Calculated properties

ordered In0.2Al0.8P0.4Sb0.6 (space group R3m) by PET-OMat-S (machine-learned potential) => compression modulus 53 GPa
Ta3Ti5 (space group P4/mmm) by AM05 (remark: doubtful: it relaxed to a cell whose proportions differ from the given one's by over 8%) => computed energy band gap 0.00 eV
TiSi3C4 (space group Pmm2), under biaxial strain of +1% in the (001) plane, other dimensions fixed by DFT-r2SCAN => E(ε) − E(0) 3.246 meV atom⁻¹, average in-plane normal stress (+ tensile, − compressive) 4.622 GPa
Ba2Zn2As2O (space group I4/mmm) by MACE-MPA-0 (machine-learned potential) => volume 23.6 Å³ per atom
SrAg2GeS3Se (space group P1) by DFT-r2SCAN => volume 23.4 Å³ per atom
NaIrS2 (space group R-3m) by DFT-PBEsol => effective mass of electrons 0.35 m_e
ordered Cs0.5Rb0.5In0.5Ga0.5O2 (space group I-4), at p = 9 GPa by DD-r²SCANH+SOC => computed minimum direct band gap 5.712 eV
AgCu2PS4 (space group Pmn21), +1.6% uniaxial strain along [010] by DFT-r2SCAN => minimum optical phonon frequency ω_min at the Γ point (imaginary modes negative) 40.33 cm⁻¹, mean electronic dielectric constant ε∞ 7.831, direction-averaged n(0) 2.798
NiZnGaAl (space group F-43m) by HSE12s => near-Fermi-level density of states (DOS, window half-width ≈ 0.2 eV) 0.376 states/eV per atom, Fermi velocity averaged over the Fermi surface 8.139 10⁵ m/s
Rb2InScS4 (space group P-3m1) by LAK => volume 25.4 Å³ per atom
Sn2Bi2Te5 (space group P-3m1) by rVV10 => ΔEf -0.27 eV/atom
CoInSi (space group P21/m), +3% biaxial strain in the (010) plane, other dimensions held by DFT-PBEsol => minimum optical phonon frequency ω_min at the Γ point (imaginary modes negative) 96.18 cm⁻¹
Pd2Cd5Au (space group Cmmm) by PET-OMat-S (machine-learned potential) (remark: doubtful: it relaxed to a cell whose proportions differ from the given one's by over 8%) => ΔEf -0.24 eV/atom
Nb3TiCN2 (space group Imm2) by DFT-r2SCAN => volume 11.9 Å³ per atom
HfIn2Ga (space group I-4m2), on the lattice of HfIn2Al by DFT-r2SCAN => mean NN distance 2.936 Å, average distance from the Ga site to its 12 nearest neighbors 3.078 Å
Co2In3 (space group P-3m1) by DFT-PBEsol => near-Fermi-level density of states (DOS, window half-width ≈ 0.2 eV) 0.935 states/eV per atom, spin polarization near EF -23.57 %, polycrystalline shear modulus in the Voigt-Reuss-Hill approximation 55.19 GPa, isotropic Young's modulus in the Voigt–Reuss–Hill (VRH) scheme 142.8 GPa, C11 182.3 GPa, C12 91.91 GPa